crystal, space group, case, theory, remark, result, expt.
PbMg2S3, P3m1, -, r2SCAN meta-GGA, -, hole mass (harmonic mean over directions) 1.189 m_e, -
C₁₂H₁₈Cd₂Cl₄N₆Te₂, No. 2, -, PBEsol+D3(BJ), doubtful, hole mass (harmonic mean over directions) 1.568 m_e, -
CO₂, No. 205, "+3% uniaxial strain along [110], other dimensions held", HLE17, doubtful, hole mass (harmonic mean over directions) 7.020 m_e, -
Ti2Au2AlGa, P-4m2, -, r2SCAN meta-GGA, -, hole mass (harmonic mean over directions) 1.402 m_e; shear modulus (Hill average) 56.67 GPa; Young's modulus (Hill average) 148.6 GPa; elastic constant C11 218.9 GPa; elastic constant C12 68.50 GPa, -
Se, C2221, -1% uniaxial strain along [010], DFT-LDA, doubtful: it relaxed to a cell whose proportions differ from the given one's by over 8%, "hole mass (harmonic mean over directions) 0.521 m_e; energy relative to the unstrained cell 0.104 meV/atom; uniaxial stress, positive in tension -0.239 GPa", "unstrained Se (trigonal, P3121): hole mass 1.4 m_e (density-of-states)"
C₂₀H₈I₂Mn₂O₈S₂, No. 2, -, DFT-LDA, doubtful, hole mass (harmonic mean over directions) 3.982 m_e, -
TlRbLa2O4, P-6m2, -, LDA (VWN), doubtful, hole mass (harmonic mean over directions) 1.774 m_e, -
LuSiO, No. 166, +2.25% shear strain between [11-20] and [1-100], r2SCAN-L, -, hole mass (harmonic mean over directions) 0.608 m_e, -
CuV2O6, P-1, -1% uniaxial strain along [001], GGA-PBEsol, doubtful, hole mass (harmonic mean over directions) 3.985 m_e, -
AgGaO₂, No. 156, -, r2SCAN meta-GGA, doubtful, hole mass (harmonic mean over directions) 2.683 m_e, -
In₂GaSe₂S, No. 156, at 1.5 GPa, GLLB-SC, -, hole mass (harmonic mean over directions) 0.280 m_e, -
In₃Al₂P₃Sb₂, No. 44, +0.5% uniaxial strain along [100], r2SCAN meta-GGA, -, "hole mass (harmonic mean over directions) 0.200 m_e; energy relative to the unstrained cell 0.183 meV/atom; uniaxial stress, positive in tension 0.437 GPa", -
Ga₂SiO₅, No. 62, -, GGA-PBEsol, -, hole mass (harmonic mean over directions) 2.985 m_e, -
Pb₂ZnS₂Se, No. 36, "-1.5% biaxial strain in the (001) plane, other dimensions held", r2SCAN meta-GGA, -, "hole mass (harmonic mean over directions) 0.723 m_e; energy relative to the unstrained cell 3.740 meV/atom; mean in-plane stress, positive in tension -1.387 GPa", -
Na₃MnCl₅, No. 140, -, HISS, -, hole mass (harmonic mean over directions) 2.304 m_e; largest spin moment on one atom 4.507 μB, -
POF, No. 4, -, HSE06+D3, doubtful, hole mass (harmonic mean over directions) 1.190 m_e, -